Crystal; Space group; Theory; Result
SrMgAl4; P6/mmm; r2SCAN; "average Bader volume per Sr atom 20.6 Å3; average Bader volume per Mg atom 6.9 Å3; average Bader volume per Al atom 26.8 Å3"
strontium iodide (SrI2); Pbca, orthorhombic; r2SCAN+rVV10; "average Bader volume per Sr atom 20.7 Å3; average Bader volume per I atom 51.4 Å3"
ordered K1.5Li0.5CrO4; P-3m1, trigonal; r2SCAN; "average Bader volume per K atom 18.3 Å3; average Bader volume per Li atom 3.4 Å3; average Bader volume per Cr atom 7.0 Å3; average Bader volume per O atom 16.6 Å3"
Na2SrUTe4; I-4m2, tetragonal; r2SCAN+rVV10; "average Bader volume per Na atom 10.3 Å3; average Bader volume per Sr atom 19.5 Å3; average Bader volume per U atom 23.7 Å3; average Bader volume per Te atom 50.4 Å3"
Na3Tl2TaSe6; C2/m; r2SCAN+rVV10; "average Bader volume per Na atom 9.7 Å3; average Bader volume per Tl atom 23.9 Å3; average Bader volume per Ta atom 13.7 Å3; average Bader volume per Se atom 34.0 Å3"
RhSbTe; P21/c, monoclinic; r2SCAN; "average Bader volume per Rh atom 18.8 Å3; average Bader volume per Sb atom 23.6 Å3; average Bader volume per Te atom 27.1 Å3"
Mn5GeB2; I4/mcm, tetragonal; r2SCAN; "average Bader volume per Mn atom 10.4 Å3; average Bader volume per Ge atom 15.9 Å3; average Bader volume per B atom 8.9 Å3"
CaZnCo2F8; Cmmm, orthorhombic; r2SCAN+U; "average Bader volume per Ca atom 11.4 Å3; average Bader volume per Zn atom 8.7 Å3; average Bader volume per Co atom 9.6 Å3; average Bader volume per F atom 14.0 Å3"
Ba4LaPd3O12; C2/m; r2SCAN; "average Bader volume per Ba atom 23.8 Å3; average Bader volume per La atom 17.2 Å3; average Bader volume per Pd atom 10.6 Å3; average Bader volume per O atom 13.6 Å3"
Pd5Ag; Cmmm, orthorhombic; r2SCAN; "average Bader volume per Pd atom 15.4 Å3; average Bader volume per Ag atom 14.8 Å3"
ordered YMg0.2Zn0.8; P4/mmm, tetragonal; r2SCAN; "average Bader volume per Y atom 18.7 Å3; average Bader volume per Mg atom 29.2 Å3; average Bader volume per Zn atom 28.4 Å3"
SrGeP; P4/nmm, tetragonal; r2SCAN+rVV10; "average Bader volume per Sr atom 18.8 Å3; average Bader volume per Ge atom 25.8 Å3; average Bader volume per P atom 33.1 Å3"
Ca2TaN3; Cmce, orthorhombic; r2SCAN; "average Bader volume per Ca atom 13.1 Å3; average Bader volume per Ta atom 12.1 Å3; average Bader volume per N atom 18.5 Å3"
Rb3Ag2NpBr9; P-3m1; r2SCAN+U; "average Bader volume per Rb atom 32.8 Å3; average Bader volume per Ag atom 19.5 Å3; average Bader volume per Np atom 19.6 Å3; average Bader volume per Br atom 40.6 Å3"
Rb2Hf3OF12; R-3m; r2SCAN; "average Bader volume per Rb atom 25.5 Å3; average Bader volume per Hf atom 9.3 Å3; average Bader volume per O atom 12.7 Å3; average Bader volume per F atom 13.5 Å3"
LiReO3; R3c, rhombohedral; r2SCAN; "average Bader volume per Li atom 3.1 Å3; average Bader volume per Re atom 10.1 Å3; average Bader volume per O atom 12.3 Å3"
YPd14Au; P4/mmm, tetragonal; r2SCAN; "average Bader volume per Y atom 12.6 Å3; average Bader volume per Pd atom 15.7 Å3; average Bader volume per Au atom 17.5 Å3"
DyPt2Si; Pnma, orthorhombic; r2SCAN; "average Bader volume per Dy atom 14.9 Å3; average Bader volume per Pt atom 21.5 Å3; average Bader volume per Si atom 11.6 Å3"
RbCuPaTe4; P21/m, monoclinic; r2SCAN+rVV10; "average Bader volume per Rb atom 28.3 Å3; average Bader volume per Cu atom 15.1 Å3; average Bader volume per Pa atom 21.9 Å3; average Bader volume per Te atom 38.9 Å3"
C16H13ClO3; P-1, triclinic; r2SCAN+rVV10; "average Bader volume per C atom 9.7 Å3; average Bader volume per H atom 6.4 Å3; average Bader volume per O atom 15.2 Å3; average Bader volume per Cl atom 31.2 Å3"
GaTa(PO4)2(SO4); Cc, monoclinic; r2SCAN; "average Bader volume per Ga atom 6.5 Å3; average Bader volume per Ta atom 9.0 Å3; average Bader volume per P atom 2.8 Å3; average Bader volume per S atom 3.4 Å3; average Bader volume per O atom 15.9 Å3"
Mn3SbO8; P63mc, hexagonal; r2SCAN+U; "average Bader volume per Mn atom 7.1 Å3; average Bader volume per Sb atom 9.2 Å3; average Bader volume per O atom 12.9 Å3"
CaPtZn4; F-43m, cubic; r2SCAN; "average Bader volume per Ca atom 11.9 Å3; average Bader volume per Pt atom 24.8 Å3; average Bader volume per Zn atom 14.1 Å3"
LiZr2N3; Immm; r2SCAN; "average Bader volume per Li atom 3.3 Å3; average Bader volume per Zr atom 10.7 Å3; average Bader volume per N atom 15.2 Å3"